First-principles data

VAl<sub>4</sub> (space group P2<sub>1</sub>/m)
functional: r²SCAN
average surface energy γ<sub>avg</sub> of the Wulff particle: 1.22 J/m2
area fraction of the dominant facet family in the Wulff shape: 40 %
degree of flatness of the equilibrium particle shape: 1.59
elongation of the Wulff shape: 1.04
sphericity (Wulff construction): 0.84
formation energy of a 5 nm nanoparticle: -0.078 eV/atom

calcium scandium silicate (Ca<sub>3</sub>Sc<sub>2</sub>Si<sub>3</sub>O<sub>12</sub>) (space group Ia-3d)
functional: r²SCAN
average surface energy γ<sub>avg</sub> of the Wulff particle: 1.86 J/m2
degree of flatness of the equilibrium particle shape: 1
elongation of the Wulff shape: 1
formation energy of a 5 nm nanoparticle: -3.296 eV/atom

CdIn<sub>2</sub>GeP<sub>4</sub> (space group I-42m)
functional: r2SCAN+rVV10
average surface energy γ<sub>avg</sub> of the Wulff particle: 0.88 J/m2
area fraction of the dominant facet family in the Wulff shape: 45 %
degree of flatness of the equilibrium particle shape: 1
elongation of the Wulff shape: 1
sphericity (Wulff construction): 0.95
formation energy of a 5 nm nanoparticle: -0.081 eV/atom

CsTi<sub>15</sub>O<sub>6</sub>N<sub>12</sub> (space group P-31m)
functional: r²SCAN
average surface energy γ<sub>avg</sub> of the Wulff particle: 0.63 J/m2
area fraction of the dominant facet family in the Wulff shape: 65 %
degree of flatness of the equilibrium particle shape: 3.85
elongation of the Wulff shape: 1
sphericity (Wulff construction): 0.66
formation energy of a 5 nm nanoparticle: -2.195 eV/atom

SrCa2BiN (space group P4/mmm), face: (0 0 1)
functional: PBEsol
remark: with most of the surface rearranged
average surface energy γ<sub>avg</sub> of the Wulff particle: 0.88 J/m2
area fraction of the dominant facet family in the Wulff shape: 44 %
degree of flatness of the equilibrium particle shape: 1
elongation of the Wulff shape: 1.03
sphericity (Wulff construction): 0.98
formation energy of a 5 nm nanoparticle: -0.875 eV/atom

Ti3VO6 (space group R3)
functional: r²SCAN
average surface energy γ<sub>avg</sub> of the Wulff particle: 1.42 J/m2
area fraction of the dominant facet family in the Wulff shape: 47 %
degree of flatness of the equilibrium particle shape: 1.06
elongation of the Wulff shape: 1
sphericity (Wulff construction): 0.94
formation energy of a 5 nm nanoparticle: -2.960 eV/atom

CsCa<sub>2</sub>Nb<sub>3</sub>O<sub>10</sub> (space group P2<sub>1</sub>/c)
functional: r²SCAN
average surface energy γ<sub>avg</sub> of the Wulff particle: 0.49 J/m2
area fraction of the dominant facet family in the Wulff shape: 62 %
degree of flatness of the equilibrium particle shape: 3.19
elongation of the Wulff shape: 1.01
sphericity (Wulff construction): 0.71
formation energy of a 5 nm nanoparticle: -2.987 eV/atom

NbVO<sub>4</sub> (space group Cmmm)
functional: r²SCAN
average surface energy γ<sub>avg</sub> of the Wulff particle: 1.03 J/m2
area fraction of the dominant facet family in the Wulff shape: 40 %
degree of flatness of the equilibrium particle shape: 1.53
elongation of the Wulff shape: 1.06
formation energy of a 5 nm nanoparticle: -2.687 eV/atom

Hf<sub>2</sub>CN (space group R-3m)
functional: r²SCAN
average surface energy γ<sub>avg</sub> of the Wulff particle: 1.74 J/m2
area fraction of the dominant facet family in the Wulff shape: 99 %
degree of flatness of the equilibrium particle shape: 1
elongation of the Wulff shape: 1
sphericity (Wulff construction): 0.81
formation energy of a 5 nm nanoparticle: -1.365 eV/atom

hafnium(IV) telluride (HfTe<sub>2</sub>) (space group Fd-3m)
functional: r2SCAN+rVV10
average surface energy γ<sub>avg</sub> of the Wulff particle: 0.60 J/m2
degree of flatness of the equilibrium particle shape: 1
elongation of the Wulff shape: 1
sphericity (Wulff construction): 0.90
formation energy of a 5 nm nanoparticle: -0.806 eV/atom

CsSc<sub>5</sub>Hf<sub>2</sub>S<sub>12</sub> (space group C2/m)
functional: r2SCAN+rVV10
average surface energy γ<sub>avg</sub> of the Wulff particle: 0.44 J/m2
area fraction of the dominant facet family in the Wulff shape: 53 %
degree of flatness of the equilibrium particle shape: 2.43
elongation of the Wulff shape: 1.09
sphericity (Wulff construction): 0.78
formation energy of a 5 nm nanoparticle: -1.971 eV/atom

CsHf<sub>2</sub>Rh<sub>8</sub>Sb<sub>2</sub> (space group P4/mmm)
functional: r²SCAN
average surface energy γ<sub>avg</sub> of the Wulff particle: 0.63 J/m2
area fraction of the dominant facet family in the Wulff shape: 71 %
degree of flatness of the equilibrium particle shape: 4.68
elongation of the Wulff shape: 1
sphericity (Wulff construction): 0.63
formation energy of a 5 nm nanoparticle: -0.518 eV/atom

HfZr<sub>2</sub>Ge<sub>3</sub>Sb<sub>2</sub>Te (space group P4/nmm)
functional: r2SCAN+rVV10
average surface energy γ<sub>avg</sub> of the Wulff particle: 0.64 J/m2
area fraction of the dominant facet family in the Wulff shape: 68 %
degree of flatness of the equilibrium particle shape: 4.28
elongation of the Wulff shape: 1
sphericity (Wulff construction): 0.66
formation energy of a 5 nm nanoparticle: -0.562 eV/atom

ScTi3Sn7SbO16 (space group C2/m)
functional: r²SCAN
average surface energy γ<sub>avg</sub> of the Wulff particle: 0.42 J/m2
area fraction of the dominant facet family in the Wulff shape: 24 %
degree of flatness of the equilibrium particle shape: 1.07
elongation of the Wulff shape: 2.19
sphericity (Wulff construction): 0.85
formation energy of a 5 nm nanoparticle: -2.163 eV/atom

BaB<sub>2</sub>S (space group P4/mmm)
functional: r2SCAN+rVV10
average surface energy γ<sub>avg</sub> of the Wulff particle: 0.62 J/m2
area fraction of the dominant facet family in the Wulff shape: 64 %
degree of flatness of the equilibrium particle shape: 3.57
elongation of the Wulff shape: 1
sphericity (Wulff construction): 0.69
formation energy of a 5 nm nanoparticle: -1.117 eV/atom

Li<sub>4</sub>Ni<sub>9</sub>O<sub>11</sub> (space group R-3m)
functional: r2SCAN+U+rVV10
average surface energy γ<sub>avg</sub> of the Wulff particle: 0.80 J/m2
area fraction of the dominant facet family in the Wulff shape: 74 %
elongation of the Wulff shape: 1

Li<sub>4</sub>CaMo<sub>3</sub>O<sub>12</sub> (space group P2/c)
functional: r²SCAN
average surface energy γ<sub>avg</sub> of the Wulff particle: 0.40 J/m2
area fraction of the dominant facet family in the Wulff shape: 51 %
degree of flatness of the equilibrium particle shape: 1.33
elongation of the Wulff shape: 1.4
sphericity (Wulff construction): 0.86
formation energy of a 5 nm nanoparticle: -2.359 eV/atom

disodium disilicate (Na<sub>2</sub>Si<sub>2</sub>O<sub>5</sub>) (space group Pbam)
functional: r²SCAN
average surface energy γ<sub>avg</sub> of the Wulff particle: 0.74 J/m2
area fraction of the dominant facet family in the Wulff shape: 34 %
degree of flatness of the equilibrium particle shape: 1.03
elongation of the Wulff shape: 1.27
sphericity (Wulff construction): 0.89
formation energy of a 5 nm nanoparticle: -2.542 eV/atom

Ti<sub>5</sub>CN<sub>3</sub> (space group R3)
functional: PBEsol
average surface energy γ<sub>avg</sub> of the Wulff particle: 1.81 J/m2
area fraction of the dominant facet family in the Wulff shape: 100 %
degree of flatness of the equilibrium particle shape: 1.01
elongation of the Wulff shape: 1
sphericity (Wulff construction): 0.81
formation energy of a 5 nm nanoparticle: -1.398 eV/atom

BeCN<sub>2</sub> (space group P-3c1)
functional: r²SCAN
average surface energy γ<sub>avg</sub> of the Wulff particle: 0.51 J/m2
degree of flatness of the equilibrium particle shape: 1
elongation of the Wulff shape: 4.39
sphericity (Wulff construction): 0.74
formation energy of a 5 nm nanoparticle: -0.517 eV/atom

strontium nickelate (SrNiO<sub>3</sub>) (space group Pnma)
functional: r2SCAN+U
average surface energy γ<sub>avg</sub> of the Wulff particle: 0.96 J/m2
area fraction of the dominant facet family in the Wulff shape: 51 %
degree of flatness of the equilibrium particle shape: 1.06
elongation of the Wulff shape: 2.47
sphericity (Wulff construction): 0.83
formation energy of a 5 nm nanoparticle: -1.767 eV/atom

MgIn<sub>9</sub> (space group P4/mmm)
functional: r2SCAN+rVV10
average surface energy γ<sub>avg</sub> of the Wulff particle: 0.53 J/m2
degree of flatness of the equilibrium particle shape: 1.21
elongation of the Wulff shape: 1
formation energy of a 5 nm nanoparticle: 0.082 eV/atom

Ba<sub>2</sub>PtAuC<sub>8</sub> (space group P-6m2)
functional: r²SCAN
average surface energy γ<sub>avg</sub> of the Wulff particle: 0.67 J/m2
area fraction of the dominant facet family in the Wulff shape: 63 %
degree of flatness of the equilibrium particle shape: 5.29
elongation of the Wulff shape: 1
sphericity (Wulff construction): 0.62
formation energy of a 5 nm nanoparticle: -0.174 eV/atom

Sc<sub>3</sub>O (space group P-3m1)
functional: r²SCAN
average surface energy γ<sub>avg</sub> of the Wulff particle: 0.75 J/m2
area fraction of the dominant facet family in the Wulff shape: 56 %
degree of flatness of the equilibrium particle shape: 2.88
elongation of the Wulff shape: 1
sphericity (Wulff construction): 0.76
formation energy of a 5 nm nanoparticle: -1.398 eV/atom